Calculated properties

With r2SCAN+U, we obtain for Ag2 Co1 Ge1 O4 (Pc, #7) a bulk modulus B of 98 GPa.
With r2SCAN+rVV10, we obtain for As2 Cs1 S3 (Pmmn, #59) a bulk modulus B of 13 GPa.
Calculations on SrB3O5F (P21) with r²SCAN yield a bulk modulus B of 123 GPa.
Calculations on Ag1 F7 Fe2 (P-1, #2) with r²SCAN yield a bulk modulus B of 62 GPa.
Calculations on Bi1 La2 Pb1 (Pmmn, #59) with r2SCAN+rVV10 yield a bulk modulus B of 54 GPa.
Calculations on Cu2BeSiS4 (I-42m) with r²SCAN yield a bulk modulus B of 94 GPa.
With r2SCAN+rVV10, we obtain for Cs2 Ge1 Sc6 Te8 (P-31m, #162) a bulk modulus B of 35 GPa.
With PBEsol, we obtain for C3 Sc3 Zr1 (I4132, #214) a bulk modulus B of 127 GPa.
Calculations on Ni12 Ta1 Ti3 (Im-3m, #229) with r²SCAN yield a bulk modulus B of 219 GPa.
Calculations on Ta5C4H (I4/m, #87) with r²SCAN yield a bulk modulus B of 305 GPa.
With r2SCAN+rVV10, we obtain for ZrRuTe (F-43m) a bulk modulus B of 156 GPa.
With r²SCAN, we obtain for Al1 C1 N1 Si1 (Pca21, #29) a bulk modulus B of 218 GPa.
With r²SCAN, we obtain for KZr5O2N4 (R-3m) a bulk modulus B of 186 GPa.
Calculations on Al2 Li2 Pt1 (R-3m, #166) with r²SCAN yield a bulk modulus B of 86 GPa.
Calculations on Ga4 Li1 Rh8 Sc3 (Pm-3m, #221) with r²SCAN yield a bulk modulus B of 178 GPa.
With r²SCAN, we obtain for LiTiB3 (R-3m) a bulk modulus B of 79 GPa.
With r2SCAN+rVV10, we obtain for F4 I1 Nb2 (Im-3m, #229) a bulk modulus B of 28 GPa.
With r²SCAN, we obtain for Ge16 Rh6 Ru25 Ti17 (I-43m, #217) a bulk modulus B of 237 GPa.
With r²SCAN, we obtain for Ba4GeO3 (Cmcm) a bulk modulus B of 53 GPa.
Calculations on Al1 La2 N1 O3 (I4mm, #107) with r²SCAN yield a bulk modulus B of 181 GPa.
Calculations on Cr1 Lu2 O6 (P21/m, #11) with r2SCAN+U yield a bulk modulus B of 84 GPa.
Calculations on Cu1 Gd4 Hf2 O12 (P-1, #2) with r²SCAN yield a bulk modulus B of 158 GPa.
Calculations on Cu1 Na1 O2 (C2/m, #12) with r2SCAN+U+rVV10 yield a bulk modulus B of 77 GPa.
Calculations on La1 O4 Pa1 (I41/amd, #141) with r²SCAN yield a bulk modulus B of 191 GPa.